Calculated properties

Crystal, Symmetry, System, experimental value, Method, Remark, Result
TiS, P63/mmc, +1.6% uniaxial strain along [0001], -, PBE, -, density of states N(E) averaged over approximately E_F ± 0.2 eV 0.512 states/eV per atom
La2RuAlO6, No. 87, (001)-plane biaxial strain: +0.5%, -, PBEsol, -, unit-cell edge length a 5.444 Å; unit-cell parameter c 7.785 Å; ρ 7.223 g cm⁻³; mean nearest-neighbour distance 2.019 Å; shortest bond length from Al to its first coordination sphere 1.882 Å; longest Al bond length in the first coordination shell 1.895 Å
HfSnO4, No. 115, -, -, PBE0, -, calculated energy gap 4.10 eV
NaSn2, No. 227, -, -, PBE, without LO-TO splitting, highest Γ-point phonon frequency 196 cm^-1
ZnTe, No. 181, -, "ZnTe (cubic, F-43m): density 5.51 g/cm³ (298 K)", PBEsol, -, ρ 6.371 g cm⁻³; mean nearest-neighbour distance 2.664 Å; unit-cell edge length a 4.266 Å; unit-cell parameter c 9.575 Å; mean distance between the zinc site and the 4 closest atoms 2.664 Å
Co4TiSiO8, No. 1, -, -, PBE+U, -, unit-cell edge length a 5.899 Å; lattice parameter b 5.899 Å; unit-cell parameter c 10.24 Å
Bi2S3, No. 166, "(0001) biaxial strain, ε_∥ = +1.5%, ε_⊥ = 0", -, rev-vdW-DF2, -, strain energy per atom 3.927 meV atom⁻¹; average in-plane stress (σ_xx + σ_yy)/2 (tensile > 0) 1.655 GPa
2H-WSe2, -, [1-100] axis strained uniaxially by +1%, "unstrained WSe2 (P63/mmc): band gap 1.16 eV (single crystal, indirect, photocurrent spectroscopy)", HSE06@PBE, -, calculated energy gap 1.25 eV
SnSi3O8, Immm, -1.5% biaxial strain in the (010) plane, -, PBE, -, strain energy per atom 8.162 meV atom⁻¹; average in-plane stress (σ_xx + σ_yy)/2 (tensile > 0) -9.751 GPa
osbornite (TiN), -, [001] axis strained uniaxially by +1.5%, -, PBEsol, without LO-TO splitting, highest Γ-point phonon frequency 541 cm^-1
LaScHf2O7, No. 5, "C2 site ordering, fraction of unlike pairs = 100%", -, revPBE, -, cell volume per atom 16.7 Å3/atom
Se, No. 12, -, -, PBE+D3(BJ), "doubtful: the k-mesh, or the interpolation on it, may be too coarse", density of states N(E) averaged over approximately E_F ± 0.2 eV 0.157 states/eV per atom; average Fermi velocity 5.738 10⁵ m/s